HSE06 ΔSCF on r2SCAN+rVV10 geometries gives a surface As atom (bonded to 2 Ga and As; 1.0 Å above the adsorbate-free surface's top heavy atom) beside reacted N2O (split into N2 (with no bond to the surface) and O (on Ga)) on bare GaAs(110) (coverage 0.74 per nm²) (remark: its lab check passed, but had no case like this; other products may be lower) a ΔBE(As 3d5/2) vs. the substrate peak of 0.02 eV.